Simulation summary

- Pt2Sr (space group P6/mmm, hexagonal): DFT-PBE bulk modulus B 83 GPa
- EuSiB2O6 (space group P1, triclinic): DFT-r2SCAN atomic volume 10.3 Å³/atom
- K3P2Cl9 (space group P321, trigonal): DFT-PBE formation energy from the elements -1.23 eV per atom
- Al3LaB (space group I4mm, tetragonal): DFT-PBE atomic volume 17.6 Å³/atom